DFT results

* clean α-Al2O3(0001), surface Al atom (bonded to 3 O, and to I of the adsorbate; 0.8 Å above the adsorbate-free surface's top heavy atom; one of 3 alike) beside reacted SiI4 (split into I3Si (on Al and O) and I (on Al)), surface coverage 0.73 nm⁻²: r²SCAN on r²SCAN+rVV10 geometries (remark: other products may be lower) ground-state q_Bader(Al) 2.42 e, final-state partial charge on Al from Bader analysis, including the charge of the core hole 2.56 e, range of initial-state Al 2p3/2 core-level shifts among like atoms (max − min) 0.40 eV